First-principles data

orthorhombic ordered W₀.₅Mo₀.₅Si₂ [Imma, #74], (110) surface, 5.9 Å slab
functional: SevenNet-0 (machine-learned potential)
surface energy per unit area: 1.7 J/m^2

CsI, thin film exposing the (001) face, thickness ≈ 8 Å, Rb substituted for the outermost Cs
functional: r2SCAN
calculated min. direct gap: 4.511 eV

monoclinic CuZn₂CdMg₂O₆ [Cm, #8]
functional: PBE+D3
remark: doubtful
DOS within ~0.4 eV of EF: 0.243 states/eV per atom
spin polarization near the Fermi level: -70.28 %

scheelite-type TcRbO₄, (001) surface, 6.5 Å slab
functional: LDA
electron affinity: 4.1 eV

GaP, (110) surface, 9.7 Å slab
functional: PBE
electron affinity: 4.3 eV
experimental value: electron affinity 3.45 eV (single crystal, (110) face, cleaved surface, approximate preliminary value, photoemission)

tetragonal BVS₄ [I4̄, #82], (100) surface, 5.0 Å slab
functional: HSE06
valence band maximum below the vacuum level: 6.4 eV

TaW [Cmmm], (100) surface, 6.4 Å film
functional: PBEsol
DOS within ~0.2 eV of EF: 1.554 states/eV per atom

monoclinic CdPtHf₄ [C2/m, #12], (100) surface, 11.5 Å slab
functional: PBEsol
E_vac − EF: 4.2 eV

tetragonal LaB₁₂Pb [P4/mmm, #123], neutral B monovacancy (site 1 of 3), 28-atom cell, μi = μi(pure element)
functional: LDA
remark: doubtful: it includes the strain energy of another functional's geometry
E_f: 3.4 eV

chalcopyrite CuGaSe2 [I-42d], (110) surface, 5.9 Å film
functional: PBEsol
⟨dNN⟩: 2.357 Å
film thickness measured between the outermost atomic centers: 4.543 Å
separation of the closest pair of atoms: 2.326 Å

eitelite MgNa₂C₂O₆, Cl on the O site, 1/24 substitution
functional: r2SCAN
total spin magnetic moment of the cell: 1 μB
largest on-site spin moment: 0.180 μB

monoclinic Ge₃SiC [Cm, #8]
functional: LDA
atomic volume: 17 Å³ per atom

ordered Hf₀.₅Zr₀.₅S₂, neutral antisite Hf on the Zr sublattice in a sheet, supercell size: 36 atoms
functional: HSE06
calculated largest Eg near the Fermi energy: 1.918 eV
calculated electronic gap between occupied and empty levels: 1.918 eV

Co2SbAsS2 [P21]
functional: PET-OMat-S+D3(BJ) (machine-learned potential)
transverse wave speed cT in a polycrystalline solid: 3.579 km s⁻¹
θD from elastic constants: 478.7 K

wurtzite InN [P63mc], Si substituting for N, under -1.5% of biaxial strain in the (0001) plane, 1 in 18
functional: SevenNet-l3i5 (machine-learned potential)
ΔE_sub: 3.1 eV

rhombohedral ZnGePAs [R3m, #160]
functional: PET-MAD-S 1.6 (machine-learned potential)
remark: without LO-TO splitting
highest-frequency Γ mode without LO–TO splitting: 374 cm⁻¹

ZrSSe [C2/m], sheet, 1 layer
functional: r²SCAN+D3(BJ)
valence band maximum below the vacuum level: 6.3 eV

tetragonal Al₅Ga₂InN₈ [P4̄2m, #111], Hg on the Al site (site 2 of 2), 1/10 substitution
functional: PBE+D3
remark: doubtful: it includes the strain energy of another functional's geometry
ΔE_sub: 6.7 eV

trigonal In₃NP₂ [P3m1, #156], (112̄0) surface, 5.9 Å slab
functional: LDA
valence band maximum below the vacuum level: 5.2 eV

orthorhombic NiCo₃B₂ [Fmm2, #42], (110) surface, 3.6 Å slab
functional: PBE
surface energy per unit area: 2.4 J/m^2

BPC2, (110) film, about 11 Å thick ({112} on the underlying tetragonal axes), with In for the outermost B
functional: HSE06@PBE
electron affinity: 4.2 eV

rhombohedral In₂LuGaO₆ [R3, #146]
functional: PBEsol
remark: doubtful
hole eff. mass (directional harmonic avg.): 2.086 m_0

monoclinic GeSnSi₄N₈ [Pm, #6]
functional: PBEsol
E_f: -0.7 eV/atom

TiSi [Cmmm], (100) surface, 10.8 Å film
functional: LDA
remark: doubtful
DOS within ~0.2 eV of EF: 0.649 states/eV per atom